First-principles data

When Ga4Al3As7 (Cm) (-2.4% biaxial strain in the (100) plane) is calculated with GFN1-xTB (tight binding), the strain energy per atom is 10.14 meV per atom and the mean in-plane stress (negative in compression) is -3.029 GPa.

We ran PET-MAD-S 1.6 (machine-learned potential) on HfTiIr2Si4 (Pm) (-3% uniaxial strain along [010], other dimensions held) and found that its strain energy per atom is 6.324 meV per atom and its stress along the uniaxial loading direction (positive for tension) is -4.927 GPa.

We ran MACE-MPA-0 (machine-learned potential) on CePbGa2O6 (R32) (-2.25% uniaxial strain along [0001]) and found that its strain energy per atom is 4.185 meV per atom and its stress along the uniaxial loading direction (positive for tension) is -4.918 GPa.

We ran BLYP on CdZn3O4 (Pm) (-3% biaxial strain in the (001) plane) and found that its strain energy per atom is 12.08 meV per atom and its mean in-plane stress (negative in compression) is -4.645 GPa.

When Ga4Al4P3As5 (Pm) (-1.6% uniaxial strain along [010]) is calculated with GFN1-xTB (tight binding), the strain energy per atom is 1.699 meV per atom and the stress along the uniaxial loading direction (positive for tension) is -1.546 GPa.

When In8Te2Se3S3 (P3m1) (-1.6% uniaxial strain along [1-100]) is calculated with PBE+D3(BJ), the strain energy per atom is 1.295 meV per atom and the stress along the uniaxial loading direction (positive for tension) is -0.855 GPa.

When InAs (+1.8% shear strain between [001] and [110]) is calculated with PBE+D3, the strain energy per atom is 0.912 meV per atom and the shear component of the stress tensor is 0.580 GPa.

We ran GGA-PBEsol on Ba2ZrTiO6 (P4mm) (+1.5% biaxial strain in the (001) plane) and found that its strain energy per atom is 5.931 meV per atom and its mean in-plane stress (negative in compression) is 4.765 GPa.